Compound	Space group	Case	Theory	Remark	Result
dissociation of adsorbed HF into adsorbed F and H on Rh(111) with 11.9 preadsorbed O atoms per nm²	-	1.01 nm² cell	harmonic transition-state theory on rev-vdW-DF2	this method missed its lab check on clean surfaces' barriers	log10 of the forward rate coefficient in s⁻¹ at 200 °C 1.3; log10 of the forward rate coefficient in s⁻¹ at 300 °C 3.1; log10 of the forward rate coefficient in s⁻¹ at 400 °C 4.3; log10 k_b (s⁻¹ per site, unit coverages) at 300 °C 10.1; common logarithm of the reaction probability per surface collision from the gas phase at 300 °C, layer blocking not included -9.9
Ge(111) surface with each topmost Ge atom bonded to one H atom	-	etch step (*Ge)3GeH + HF(g) + H2O(g) → (*Ge)2GeHF + *GeH + H2O(g) (HF breaking the Ge-Ge back bond, with H2O as the proton's relay), 1.25 nm² cell	r2SCAN+rVV10	-	transition-state shift in the cell's outward dipole moment, referenced to the surface before the step -0.11 e Å; net charge on the reacting F atom at the transition state from Hirshfeld population analysis -0.30 e; net charge on the reacting O atom at the transition state from Hirshfeld population analysis -0.23 e; change in supercell dipole along the outward surface normal, from the pre-reaction surface to the post-reaction surface free of gaseous products -0.16 e Å
α-cristobalite SiO2(101) with 2.4 OSiMe3 and 2.4 OH per nm²	-	reaction O-H* + HfCl4 → O-HfCl3* + HCl (first ligand exchange), 1.63 nm² cell	RPBE//r2SCAN+rVV10	r2SCAN+rVV10 missed its lab check on barriers	activation energy with respect to the adsorbed reactant 0.74 eV; apparent activation energy (TS relative to the separated reactants) 2.01 eV; E_a,rev (from adsorbed products) 0.26 eV; overall energy barrier including desorption (largest rise from any state to a later one) 2.01 eV
porous low-k organosilicate glass (SiCOH) with two methyl groups per three Si atoms (simulated as Si27C18O45H54)	-	one HF molecule, at one cell's bottleneck, centred 2.56 Å from the nearest atom of the undisturbed glass, closest contact H to H 1.92 Å	transition-state theory on r2SCAN+rVV10	not checked against measurements; the glass is a bond-switching model; may hold only below about 10^4 Pa; a lower path may be missing; uncertain by an order of magnitude or more; a real film may be far more permeable	log10(P in mol/m/s/Pa) for the given cell, dilute-gas regime, 25 °C -10.8
S at the coincidence interface of Cu(111) with N-terminated TiN(111)	-	one solute atom per 0.66 nm², matched at 4:3 surface cells, rotated by 30°, TiN strained by -2.4% and -2.4%	PBEsol	the same calculation in r2SCAN missed its lab check; an idealized interface, with no sites tried inside the TiN	Rice-Wang change in work of separation per solute atom, solute on the Cu fracture surface (negative if embrittling) -1.94 eV
amorphous HfAl2O5	-	reaction Al-O + NH3 → Al-NH2 + H-O of one molecule with one Al-O bond, at one 1.8 Å bond picked for a low transition state, with the attacked Al bonded to 4 O, and the leaving O to 3 Al at angles of 120° and 131° to the bond	PBE0-D3(BJ) on r2SCAN+rVV10 geometries	the same calculation in r2SCAN+rVV10 missed its lab check on reaction energies; a learned potential made the glass; other bonds change too; the search is unsure in glasses with a metal; includes a lasting rearrangement of the glass	product-state energy with the free molecule plus empty glass as the zero of energy (negative = more stable) -0.17 eV
amorphous In-Ga-Zn oxide (In:Ga:Zn = 4:1:1)	-	O atom (bonded to 4 In; 3.00 Å from the defect) at interstitial H (charge -1; as a hydroxyl; nearest metals In at 2.5 Å, Zn at 2.6 Å, In at 2.7 Å, In at 2.7 Å and In at 3.0 Å)	r2SCAN	not checked against measurements; a learned potential made the glass; it may ionize in a larger cell; metals trap two of the electrons, and in HSE06 such forms are almost never as stable as charge +1; without the cell's charged background, about 0.2 eV higher per unit of positive charge; with the core hole its sign may differ	initial-state ΔBE(O 1s) vs. the O mean in the defect-free film 0.15 eV; O 1s binding energy shift in the initial-state approximation, relative to the same atom without the defect -0.04 eV
a-SiN:H ([H] = 20 at.%, cell composition Si44N62H26)	-	reaction Si-N + HF → Si-F + H-N of one molecule with one Si-N bond, mean over 3 typical bonds	r2SCAN+rVV10	this method missed its lab check on reaction energies; the glass is a bond-switching model; many such bonds gave no path; at some sites the attacked bond doesn't fully break	product-state energy with the free molecule plus empty glass as the zero of energy (negative = more stable) 0.33 eV
AlNi	Pm-3m	S bound to the Al vacancy, S next to 8 Ni and 6 Al	r2SCAN	-	QTAIM atomic charge q(S) -0.75 e; QTAIM atomic basin volume of S 14.8 Å^3
wurtzite AlN doped with Ge (6.25% of cation sites), charge-compensated by cation vacancies (2.08% of cation sites)	-	stress-free, one quasi-random Al44Ge3N48 cell	LDA	the same calculation in r2SCAN+rVV10 missed its lab check	basal-plane high-frequency permittivity ε_∞,11, 3 ∥ c 4.54; ε∞ (E ∥ c) 4.76
single gas-phase pair of neutral Ti and W atoms	-	lowest electronic state found, relative to the separate atoms	scalar-relativistic MP2	not checked against measurements	interatomic potential energy U(r) at r = 0.4 Å 4152.0 eV; interatomic potential energy U(r) at r = 0.45 Å 2891.7 eV; interatomic potential energy U(r) at r = 0.5 Å 2066.0 eV; interatomic potential energy U(r) at r = 0.6 Å 1123.9 eV; interatomic potential energy U(r) at r = 0.7 Å 634.5 eV; interatomic potential energy U(r) at r = 0.8 Å 359.8 eV
AlN(10-10), with one NH2 on each top Al and one H on each top N	-	Al atom (in CH3AlCl; bonded to C and Cl, and to 2 N of the surface) of the adsorbed product of the step N-H* + AlMe2Cl → N-AlMeCl* + CH4, coverage 1.08 per nm²	HSE06 ΔSCF on r2SCAN+rVV10 geometries	its lab check passed, but had no case like this; its calibration, in a metal, may not carry over; the product may have lower forms	Al 2p3/2 binding energy (referenced to the vacuum level of the adsorbate-free surface, calibrated to one measured line) 77.97 eV
c-Si	-	Cr at a substitutional site (CrSi), charge -1, spin 3/2, about C3v symmetry, nucleus: Si with 4 Si at 2.32 to 2.36 Å, 3.8 Å from the atom with the most spin, mean of 3 alike	HSE06	-	∫(ρ↑ − ρ↓) dV over the atom's Voronoi cell -0.001 electrons; s-orbital spin population in the atom's PAW sphere 0.001 electrons; p-orbital spin population in the atom's PAW sphere -0.004 electrons; d contribution to the site's PAW-sphere spin magnetisation 0.001 electrons
SeF⁻ + H dissociation channel of electron attachment to an isolated SeHF molecule	-	-	B2GP-PLYP-D3(BJ)//ωB97X-D3(BJ)	not checked against measurements	E_th (thermochemical, 0 K) 0.78 eV
monoclinic ZrO2	P2_1/c	As on the Zr site (AsZr), in its lowest form at each charge	HSE06	not checked against measurements	(+1/-1) charge transition level above the VBM at -1.5% hydrostatic volume change 2.483 eV; (+1/-1) charge transition level above the VBM at +1.5% hydrostatic volume change 2.308 eV; (+1/-1) charge transition level above the VBM at -2% biaxial strain in the (001) plane 2.791 eV; (+1/-1) charge transition level above the VBM at +2% biaxial strain in the (001) plane 2.113 eV; (+1/-1) charge transition level above the VBM at -1% strain under uniaxial stress along [100] 2.458 eV; (+1/-1) charge transition level above the VBM at +1% strain under uniaxial stress along [100] 2.307 eV
breakdown of AlH2(CH2CHCH2) already adsorbed on Al/Rh-terminated RhAl(110) into AlH2* and CH2CHCH2*	-	-	optB88-vdW//rev-vdW-DF2	this method puts whole depositions too far uphill	Δ_rE for separately adsorbed species -0.11 eV
cubic Laves phase LuAl2	-	(001) top surface, current along [110], single crystal with fully diffuse surfaces	r2SCAN + a Boltzmann size-effect model	not checked against measurements; its bulk resistivity comes from a calculation that missed its lab check	square-wire resistivity at 295 K and 5 nm linewidth 49.0 μΩ·cm; square-wire resistivity at 295 K and 10 nm linewidth 34.6 μΩ·cm; square-wire resistivity at 295 K and 20 nm linewidth 27.4 μΩ·cm
hexagonal La2O3	-	vacant O site (VO), on the O site with 6 La neighbours at a mean 2.73 Å, net spin 0 μB at charge +2 and 1 μB at charge +1, in a metastable form at charge +2	r2SCAN	this method missed its lab check	double donor level (2+/1+) above E_v 2.38 eV; double donor level (2+/1+) below E_c 1.84 eV
tetragonal MgF2	-	Sc on the Mg site (ScMg)	DD-RSH-CAM	-	d_min(Sc–F), q = +1 2.00 angstrom; scandium displacement from the lattice site in the +1 charge state 0.00 angstrom; d_min(Sc–F), q = 0 2.09 angstrom; scandium displacement from the lattice site in the 0 charge state 0.00 angstrom; d_min(Sc–F), q = -1 2.12 angstrom; scandium displacement from the lattice site in the -1 charge state 0.21 angstrom
product complex of the gas-phase abstraction Co(tmeda)Cl2 + SiH3 → Co(tmeda)Cl + SiH3Cl	-	triplet; tmeda: tetramethylethylenediamine	PBE0-D3(BJ)//ωB97X-D3(BJ)	not checked against measurements; spin-contaminated	ΔH(298 K) relative to separated reactants -115.0 kJ/mol
amorphous InGaZnO4 with one O atom replaced by F	-	charge -1, as a fluoride ion, with two electrons trapped near it, with F bonded to Zn at 2.07 Å, Zn at 2.13 Å, Zn at 2.21 Å, Zn at 2.23 Å	r2SCAN	a learned potential made the glass; the ion has left its site, so it's more like an interstitial near a neutral vacancy	highest local vibrational mode frequency of the defect (harmonic, frozen host) 345 1/cm; Bader partial charge on that fluorine -0.81 e
reaction Ru(MeCp)2* → Ru(cyclo[C(CH2)CHCHCHCH])(MeCp)* + H* on Ru(0001)	-	-	optB88-vdW//rev-vdW-DF2	the same calculation in rev-vdW-DF2 missed its lab check	reaction barrier measured from the adsorbed reactant 0.55 eV; TS energy vs. gas-phase reactant -0.72 eV
the reaction BC* → B* + C* on Mo(110)	-	-	harmonic transition-state theory on optB88-vdW//rev-vdW-DF2	the same calculation in rev-vdW-DF2 missed its lab check on barriers	log10 of the forward rate coefficient in s⁻¹ at 200 °C 0.0; log10 of the forward rate coefficient in s⁻¹ at 300 °C 2.3; log10 of the forward rate coefficient in s⁻¹ at 400 °C 4.0; log10 k_b (s⁻¹ per site, unit coverages) at 300 °C 6.1
wurtzite GaN doped with 33.3% Y on the cation sites	-	(0001) film at 0% biaxial strain, one quasi-random Ga32Y16N48 cell, single domain	PBEsol	not checked against measurements	33 component of the piezoelectric stress tensor e 1.91 C/m²; 31 component of the piezoelectric stress tensor e -0.68 C/m²; 15 component of the piezoelectric stress tensor e -0.36 C/m²; effective piezoelectric stress coefficient e31,f of a clamped film -1.76 C/m²
CH3C(C)CCH2 on CsCl-type RuSi(110) terminated by both Ru and Si	-	-	rev-vdW-DF2	this method missed its lab check	formation energy ΔE_f with respect to gaseous CH4 and H2 5.22 eV
gaseous CuClBr	-	name: bromochlorocopper	binary-encounter-Bethe (BEB) theory on Hartree-Fock orbitals with an ωB97M-V threshold	not checked against measurements; Hartree-Fock's electronic state may differ from DFT's	100 eV total electron ionisation (EI) cross-section 9.49 Å²; 200 eV total electron ionisation (EI) cross-section 7.53 Å²; 500 eV total electron ionisation (EI) cross-section 4.56 Å²; 1000 eV total electron ionisation (EI) cross-section 2.84 Å²
SiH4 adsorbed on the Si-terminated (111) face of C54-type TiSi2 after preadsorption of 10.3 Cl atoms per nm²	-	1.36 nm² cell	r2SCAN+rVV10//rev-vdW-DF2	the same calculation in rev-vdW-DF2 missed its lab check on clean surfaces; the surface itself rearranges; the layer rearranges into a lower form than its reference; the layer has a lower arrangement that the search missed; may include a further rebuilding of the surface	E_ads (negative if bound) -0.19 eV
diamond (C)	-	Bi at a substitutional site (BiC), charge +1, no free-carrier scattering, 1e20 defects/cm³	r2SCAN + T-matrix and Boltzmann transport	this method missed its lab check on dopants that give free carriers	κ_L (300 K, defect mass perturbation only) 488 W/m·K; lattice thermal conductivity at 300 K with defect scattering from force-constant changes only 839 W/m·K
SnBr4/Cu(111), clean surface	-	coverage 1.14 per nm², reacted: split into SnBr2 (on Cu) and 2 × Br (on Cu), 2 Br-Sn bonds opened	rev-vdW-DF2	the same calculation in r2SCAN+rVV10 missed its lab check	energy of reactive adsorption from the gas phase, negative for exothermic adsorption -3.78 eV
α-AlF3(01-12), 5c site	-	reaction Al* + 3 F* + 3 HBr(g) → Al vacancy + AlBr3(g) + 3 HF(g) at a top Al atom (originally bonded to 5 F), 1.92 nm² cell	RPBE//r2SCAN+rVV10	r2SCAN+rVV10 missed its lab check on which materials etch	energy of the overall reaction per atom removed 3.83 eV
SiO2 on (001)-oriented Si0.75Ge0.25 strained to match the silicon lattice	-	O atom (bonded to 2 Si at 1.60 to 1.64 Å with an angle of 146°; 3.2 Å from the defect's centre; 0.8 Å into the amorphous SiO2 from the interface) at a Si dangling bond (backed by two Si and one Ge, a model of the Pb1 centre) (charge -1; 0.7 Å into the Si0.75Ge0.25 from the interface) in a stack	r2SCAN ΔSCF on HSE06 geometries	atoms' shifts narrowly missed their lab check; one small model of the interface; the alloy is an ordered stand-in	O 1s BE shift vs. the same atom without the defect -0.72 eV
SiH2I2* → SiH2I* + I* on Si-terminated tetragonal MoSi2(112) with 16.9 preadsorbed Si atoms/nm²	-	1.24 nm² cell	harmonic transition-state theory on optB88-vdW//rev-vdW-DF2	the same calculation in rev-vdW-DF2 missed its lab check on clean surfaces' barriers; the layer has a lower arrangement that the search missed; the surface itself rearranges; counts from the reactant's rearranged layer	log10 of the fraction of gas-phase collisions with the surface that lead to reaction at 300 °C -0.3